Simulation summary

- Ta2Mo4C3N3 in P3m1: vdW-DF-cx E_form -0.51 eV atom⁻¹
- Hf3SSe2Te3 in P3m1, -1.5% biaxial strain in the (0001) plane: DFT (r2SCAN) near-Fermi-level density of states (DOS, window half-width ≈ 0.2 eV) 0.160 states/eV per atom
- Sr₃Ag₂Mg₂P₄ in P3̄m1: PET-OMat-S (machine-learned potential) bulk modulus 55 GPa
- K4Li4SeSTe2 in I4mm: SCAN conduction-band effective mass 0.31 m_e
- Rb2Pd3Se4 in Fmmm: DFT (r2SCAN) min. optical phonon freq. at Γ (imag. as negative) 53.59 cm⁻¹
- CsAcTe2 in R-3m: DFT-PBEsol low-frequency dielectric constant 12.1
- Cd₃Zn₂STe₄ in Cm: r²SCAN+SOC (remark: doubtful: it includes the strain energy of another functional's geometry) E_form -0.60 eV atom⁻¹
- Nb₅Fe in P4/mmm: DFT-PBEsol single-crystal elastic constant C13 137.8 GPa, single-crystal elastic constant C33 291.5 GPa, single-crystal elastic constant C44 35.54 GPa, largest local spin magnetic moment μ_spin 1.004 Bohr magnetons, polycrystalline Poisson's ratio ν (Hill average) 0.399, polycrystalline longitudinal sound velocity 5.280 km s⁻¹
- MgZn₂WO₆ in R3: DFT (LDA) hole effective mass (harmonic mean over directions) 1.905 m_e
- B3 BeSe: M11 calculated minimum direct energy gap 9.758 eV; vs lab value: smallest direct gap = 5.5 eV (zincblende, direct gap at zone centre)
- ZrTiSi in Ima2: hybrid DFT (HSE06) calculated band gap 0.00 eV
- Ti₃MoCN₃ in R3m: optPBE-vdW near-Fermi-level density of states (DOS, window half-width ≈ 0.2 eV) 0.420 states/eV per atom